Simulation summary

With r2SCAN, we obtain for delafossite GaCuO2 a slope of the VB edge energy vs. temperature at T = 300 K in a fixed cell of 0.01 meV/K, a VBM ZPR (fixed lattice) of 104 meV and an electron–phonon renormalisation of the valence band maximum at 300 K with fixed lattice parameters of 102 meV.

With r2SCAN, we obtain for BaSi6N8 (Imm2) a temperature coefficient of the conduction band edge at 300 K (fixed lattice) of -0.27 meV/K, a zero-point renormalization of the conduction band minimum at fixed lattice parameters of -269 meV and an electron–phonon renormalisation of the conduction band minimum at 300 K with fixed lattice parameters of -309 meV.

Calculations on wurtzite-stannite HgCu2SiS4 with r2SCAN yield a temperature coefficient of the conduction band edge at 300 K (fixed lattice) of -0.08 meV/K, a zero-point renormalization of the conduction band minimum at fixed lattice parameters of -33 meV and an electron–phonon renormalisation of the conduction band minimum at 300 K with fixed lattice parameters of -47 meV.

Calculations on AlLiP2S6 (C2/c) with r2SCAN yield a slope of the VB edge energy vs. temperature at T = 300 K in a fixed cell of 0.31 meV/K, a VBM ZPR (fixed lattice) of 113 meV and an electron–phonon renormalisation of the valence band maximum at 300 K with fixed lattice parameters of 167 meV.

With r2SCAN, we obtain for 2H-WTe2 a slope of the VB edge energy vs. temperature at T = 300 K in a fixed cell of 0.11 meV/K, a VBM ZPR (fixed lattice) of 8 meV and an electron–phonon renormalisation of the valence band maximum at 300 K with fixed lattice parameters of 34 meV.

With r2SCAN, we obtain for ZnBa2SbP (P21/m) a slope of the VB edge energy vs. temperature at T = 300 K in a fixed cell of 0.05 meV/K, a VBM ZPR (fixed lattice) of 21 meV and an electron–phonon renormalisation of the valence band maximum at 300 K with fixed lattice parameters of 31 meV.

Calculations on SnBeCu2Te4 (I-4) with r2SCAN yield a temperature coefficient of the conduction band edge at 300 K (fixed lattice) of -0.14 meV/K, a zero-point renormalization of the conduction band minimum at fixed lattice parameters of -14 meV and an electron–phonon renormalisation of the conduction band minimum at 300 K with fixed lattice parameters of -49 meV.

With r2SCAN, we obtain for In2Se5 (Cc) a temperature coefficient of the conduction band edge at 300 K (fixed lattice) of -0.38 meV/K, a zero-point renormalization of the conduction band minimum at fixed lattice parameters of -37 meV and an electron–phonon renormalisation of the conduction band minimum at 300 K with fixed lattice parameters of -129 meV.

With r2SCAN, we obtain for tetragonal YOF a temperature coefficient of the conduction band edge at 300 K (fixed lattice) of -0.55 meV/K, a zero-point renormalization of the conduction band minimum at fixed lattice parameters of -241 meV and an electron–phonon renormalisation of the conduction band minimum at 300 K with fixed lattice parameters of -332 meV.

Calculations on Mg2GaO5B (Pbam) with r2SCAN yield a slope of the VB edge energy vs. temperature at T = 300 K in a fixed cell of 0.44 meV/K, a VBM ZPR (fixed lattice) of 420 meV and an electron–phonon renormalisation of the valence band maximum at 300 K with fixed lattice parameters of 484 meV.

Calculations on MgCd3Te4 (I-42m) with r2SCAN yield a slope of the VB edge energy vs. temperature at T = 300 K in a fixed cell of 0.22 meV/K, a VBM ZPR (fixed lattice) of 28 meV and an electron–phonon renormalisation of the valence band maximum at 300 K with fixed lattice parameters of 81 meV.

Calculations on SnZn2SiAs4 (I-4) with r2SCAN yield a temperature coefficient of the conduction band edge at 300 K (fixed lattice) of -0.13 meV/K, a zero-point renormalization of the conduction band minimum at fixed lattice parameters of -17 meV and an electron–phonon renormalisation of the conduction band minimum at 300 K with fixed lattice parameters of -46 meV.

With r2SCAN, we obtain for SnMg2SiP4 (I-4) a temperature coefficient of the conduction band edge at 300 K (fixed lattice) of -0.20 meV/K, a zero-point renormalization of the conduction band minimum at fixed lattice parameters of -42 meV and an electron–phonon renormalisation of the conduction band minimum at 300 K with fixed lattice parameters of -83 meV.

Calculations on chalcopyrite SnCdP2 (I-42d) with r2SCAN yield a slope of the VB edge energy vs. temperature at T = 300 K in a fixed cell of 0.08 meV/K, a VBM ZPR (fixed lattice) of 17 meV and an electron–phonon renormalisation of the valence band maximum at 300 K with fixed lattice parameters of 32 meV.

With r2SCAN, we obtain for TaInBa2O6 (Fm-3m) a slope of the VB edge energy vs. temperature at T = 300 K in a fixed cell of 0.33 meV/K, a VBM ZPR (fixed lattice) of 242 meV and an electron–phonon renormalisation of the valence band maximum at 300 K with fixed lattice parameters of 295 meV.

Calculations on ZnCd3S4 (P-43m) with r2SCAN yield a temperature coefficient of the conduction band edge at 300 K (fixed lattice) of -0.18 meV/K, a zero-point renormalization of the conduction band minimum at fixed lattice parameters of -38 meV and an electron–phonon renormalisation of the conduction band minimum at 300 K with fixed lattice parameters of -77 meV.

Calculations on trechmannite AgAsS2 with r2SCAN yield a temperature coefficient of the conduction band edge at 300 K (fixed lattice) of -0.48 meV/K, a zero-point renormalization of the conduction band minimum at fixed lattice parameters of -112 meV and an electron–phonon renormalisation of the conduction band minimum at 300 K with fixed lattice parameters of -210 meV.

With r2SCAN, we obtain for WSc6O12 (R-3) a slope of the VB edge energy vs. temperature at T = 300 K in a fixed cell of 0.36 meV/K, a VBM ZPR (fixed lattice) of 269 meV and an electron–phonon renormalisation of the valence band maximum at 300 K with fixed lattice parameters of 324 meV.

Calculations on LiNbO2 (R3m) with r2SCAN yield a temperature coefficient of the conduction band edge at 300 K (fixed lattice) of -0.43 meV/K, a zero-point renormalization of the conduction band minimum at fixed lattice parameters of -214 meV and an electron–phonon renormalisation of the conduction band minimum at 300 K with fixed lattice parameters of -290 meV.

With r2SCAN, we obtain for α-Si3N4 a slope of the VB edge energy vs. temperature at T = 300 K in a fixed cell of 0.17 meV/K, a VBM ZPR (fixed lattice) of 289 meV and an electron–phonon renormalisation of the valence band maximum at 300 K with fixed lattice parameters of 313 meV.

With r2SCAN, we obtain for Zr2O9P2 (Cmce) a slope of the VB edge energy vs. temperature at T = 300 K in a fixed cell of 0.50 meV/K, a VBM ZPR (fixed lattice) of 392 meV and an electron–phonon renormalisation of the valence band maximum at 300 K with fixed lattice parameters of 472 meV.

Calculations on 4H-ZnS with r2SCAN yield a slope of the VB edge energy vs. temperature at T = 300 K in a fixed cell of 0.18 meV/K, a VBM ZPR (fixed lattice) of 53 meV and an electron–phonon renormalisation of the valence band maximum at 300 K with fixed lattice parameters of 88 meV.

Calculations on Ga2Zn3CdAg2S8 (P1) with r2SCAN yield a temperature coefficient of the conduction band edge at 300 K (fixed lattice) of -0.19 meV/K, a zero-point renormalization of the conduction band minimum at fixed lattice parameters of -44 meV and an electron–phonon renormalisation of the conduction band minimum at 300 K with fixed lattice parameters of -84 meV.

With r2SCAN, we obtain for CuBaSi2P3 (P21/m) a slope of the VB edge energy vs. temperature at T = 300 K in a fixed cell of 0.11 meV/K, a VBM ZPR (fixed lattice) of 37 meV and an electron–phonon renormalisation of the valence band maximum at 300 K with fixed lattice parameters of 57 meV.

Calculations on Al3YN4 (Cm) with r2SCAN yield a slope of the VB edge energy vs. temperature at T = 300 K in a fixed cell of 0.43 meV/K, a VBM ZPR (fixed lattice) of 223 meV and an electron–phonon renormalisation of the valence band maximum at 300 K with fixed lattice parameters of 315 meV.

With r2SCAN, we obtain for PtS (P42/m) a temperature coefficient of the conduction band edge at 300 K (fixed lattice) of -0.09 meV/K, a zero-point renormalization of the conduction band minimum at fixed lattice parameters of -15 meV and an electron–phonon renormalisation of the conduction band minimum at 300 K with fixed lattice parameters of -35 meV.

Calculations on AlGaO3 (R32) with r2SCAN yield a slope of the VB edge energy vs. temperature at T = 300 K in a fixed cell of 0.29 meV/K, a VBM ZPR (fixed lattice) of 345 meV and an electron–phonon renormalisation of the valence band maximum at 300 K with fixed lattice parameters of 385 meV.

Calculations on CdZn3Te4 (P-43m) with r2SCAN yield a slope of the VB edge energy vs. temperature at T = 300 K in a fixed cell of 0.13 meV/K, a VBM ZPR (fixed lattice) of 21 meV and an electron–phonon renormalisation of the valence band maximum at 300 K with fixed lattice parameters of 51 meV.

With r2SCAN, we obtain for AuGeAs (C2) a temperature coefficient of the conduction band edge at 300 K (fixed lattice) of -0.14 meV/K, a zero-point renormalization of the conduction band minimum at fixed lattice parameters of -11 meV and an electron–phonon renormalisation of the conduction band minimum at 300 K with fixed lattice parameters of -44 meV.

Calculations on AlGaSb2 (P-4m2) with r2SCAN yield a temperature coefficient of the conduction band edge at 300 K (fixed lattice) of -0.13 meV/K, a zero-point renormalization of the conduction band minimum at fixed lattice parameters of -13 meV and an electron–phonon renormalisation of the conduction band minimum at 300 K with fixed lattice parameters of -44 meV.

Calculations on SiN2 (Pa-3) with r2SCAN yield a temperature coefficient of the conduction band edge at 300 K (fixed lattice) of -0.26 meV/K, a zero-point renormalization of the conduction band minimum at fixed lattice parameters of -484 meV and an electron–phonon renormalisation of the conduction band minimum at 300 K with fixed lattice parameters of -508 meV.

With r2SCAN, we obtain for Ba2ZnTeO6 (Fm-3m) a slope of the VB edge energy vs. temperature at T = 300 K in a fixed cell of 0.40 meV/K, a VBM ZPR (fixed lattice) of 229 meV and an electron–phonon renormalisation of the valence band maximum at 300 K with fixed lattice parameters of 294 meV.